With Stillinger-Weber (force field), we obtain for ordered Cd$_{0.75}$Hg$_{0.25}$S$_{0.25}$Te$_{0.75}$ (R3m) a lowest optical phonon frequency at Γ (imaginary shown as negative) of 33.89 cm⁻¹.
With PET-OMAD-S (machine-learned potential), we obtain for ordered Mg$_{0.5}$Zn$_{0.5}$S$_{0.25}$Se$_{0.75}$ (P3m1) (remark: without LO-TO splitting) a highest phonon wavenumber at q = 0 (without LO–TO splitting) of 366 cm⁻¹.
Calculations on WC-type NbN (P-6m2) with GGA-PBEsol (remark: doubtful) yield an e-ph resistivity at room temperature (I ∥ ab) of 27.70 μΩ cm, a phonon resistivity ρ$_{ph}$ parallel to c at room temperature of 38.73 μΩ cm, a λ of 0.101 and an electron MFP at room temperature of 20.21 nm. In the lab, NbN (cubic, Fm-3m) shows a resistivity of 58 μΩ cm. In the lab, NbN (phase not stated) shows a resistivity of 58 μΩ cm and an electron–phonon coupling constant of 0.95 (femtosecond pump-probe reflectivity).
With GGA-PBEsol, we obtain for MgSc$_{2}$Se$_{2}$Te$_{2}$ (P1) a B$_{0}$ of 20 GPa.
Calculations on Ag2CdSnS4 (I-42m) with sX-LDA yield a calculated min. direct gap of 1.116 eV.
Calculations on ScHfCu$_{4}$ (P4/mmm) with r²SCAN yield a ΔH$_{f}$ of -0.20 eV/atom.
Calculations on NaMg$_{2}$Cd$_{2}$P$_{3}$ (R$\bar{3}$m) with r²SCAN yield a ΔH$_{f}$ of -0.54 eV/atom.
With r2SCAN+SOC, we obtain for MgCdPbZnSe$_{4}$ (I$\bar{4}$) (uniaxially strained by -1% along [110]) a calculated min. direct gap of 1.930 eV.
Calculations on BaGe$_{2}$Br$_{6}$ (C2/m) with r2SCAN+rVV10 (remark: doubtful) yield a lowest optical phonon frequency at Γ (imaginary shown as negative) of -72.31 cm⁻¹.
With GGA-PBEsol, we obtain for ordered Sn$_{0.25}$Si$_{0.75}$ (P$\bar{4}$m2) (uniaxially strained by -1.5% along [100]) a cell volume per atom of 23.0 Å^3/atom.
With HSE, we obtain for Cd$_{3}$Mg$_{3}$S$_{4}$Se$_{2}$ (P3m1) an electron band mass of 0.21 m₀.
Calculations on Pb$_{3}$Sn$_{3}$Se$_{2}$Te$_{4}$ (C2/m) (+3% biaxial strain parallel to (010), zero out-of-plane strain) with r2SCAN0 yield a calculated electronic band gap of 1.31 eV.
Calculations on InGa$_{2}$AsSb$_{2}$ (I$\bar{4}$m2) with MS-B86bl yield a ΔH$_{f}$ of -0.14 eV/atom.
With MACE-MPA-0 (machine-learned potential), we obtain for SrPdNiZn (R3m) a Hill shear modulus of 17.28 GPa, a VRH Young's modulus of 46.74 GPa, a single-crystal elastic constant C11 of 120.9 GPa, a single-crystal elastic constant C12 of 64.01 GPa, a single-crystal elastic constant C13 of 14.30 GPa and a single-crystal elastic constant C33 of 77.48 GPa.
With HSE, we obtain for Sc$_{2}$PbSnO$_{6}$ (R3) (+1% isotropic strain within the (0001) plane) a cell volume per atom of 13.2 Å^3/atom.
With HSE12, we obtain for SrMgAuGa (R3m) an average DOS within approximately ±0.2 eV of the Fermi level of 0.426 states/eV per atom.
With rVV10, we obtain for α-Bi2SeO5 (Aem2) (+3% biaxial strain in the (001) plane) (remark: without LO-TO splitting) a highest phonon wavenumber at q = 0 (without LO–TO splitting) of 740 cm⁻¹.
Calculations on 15R-SiC (R3m) with r²SCAN yield a lowest optical phonon frequency at Γ (imaginary shown as negative) of 170.5 cm⁻¹.
Calculations on Mg6LaSc (P4/mmm) with PET-OMat-S (machine-learned potential) yield a ΔH$_{f}$ of -0.07 eV/atom.
With HSE, we obtain for ordered Sr$_{0.5}$Ca$_{0.5}$O (P4/mmm) (lattice fixed to that of CaCdO$_{2}$) a calculated electronic band gap of 4.59 eV.
With SevenNet-0 (machine-learned potential), we obtain for Rb$_{2}$K$_{3}$AuO$_{2}$Te (Pmm2) (remark: without LO-TO splitting) a highest phonon wavenumber at q = 0 (without LO–TO splitting) of 563 cm⁻¹.
With GGA-PBEsol, we obtain for CdGaSbS (R3m) a cell volume per atom of 26.7 Å^3/atom.
With GGA-PBEsol, we obtain for HfTiSi2S8 (I-4m2) (-2.25% uniaxial strain along [100], other dimensions held) (remark: without LO-TO splitting) a highest phonon wavenumber at q = 0 (without LO–TO splitting) of 615 cm⁻¹.
With PET-OMat-S (machine-learned potential), we obtain for CaCdGe (P4/nmm) (lattice fixed to that of CaMgGe) a lowest optical phonon frequency at Γ (imaginary shown as negative) of 79.04 cm⁻¹.